First-principles data

Ti4AlSnC2 in P-6m2, hexagonal by PET-OMAD-S (machine-learned potential) => atomic volume 14.1 Å3/atom
InGaAlP3 in P3m1, +1% biaxial strain in the (0001) plane by GGA-PBEsol => atomic volume 22.2 Å3/atom